Simulation summary

Cu$_{3}$Ag$_{2}$Al$_{4}$ (No. 44)
functional: PET-OMat-S (machine-learned potential)
volume: 15 Å³ per atom

Pt$_{2}$NiPdGe$_{2}$ (No. 115)
functional: DFT-r2SCAN
density: 13.33 g/cm³
mean distance to the nearest neighbour: 2.432 Å
mean distance from Ni to its 12 nearest neighbours: 2.681 Å
mean distance from Pd to its 12 nearest neighbours: 2.681 Å

Cu$_{3}$P$_{2}$O$_{8}$ (No. 146), Ge$_\text{P}$ (site 2 of 2), 1/4 substitution
functional: DFT-PBEsol
remark: not the ground state; doubtful
substitution energy: 2.4 eV

La$_{3}$Ta$_{2}$N$_{6}$ (No. 139), (101) face, d$_{slab}$ = 7.9 Å
functional: r2SCAN+SOC
electron affinity: 2.3 eV